CsAgBiBr6 (C2) was studied in r2SCAN+rVV10, where its Ag-site μ$_{spin}$ magnitude (incl. SOC) equals 0.32 Bohr magnetons.